Calculations on V2HO [R-3m, #166] (no spin) with r²SCAN yield a ΔH_f of -1.16 eV per atom.
Calculations on CuSeCl7 [P1] with r2SCAN+rVV10 yield a total magnetic moment per atom of 0.00 μB per atom.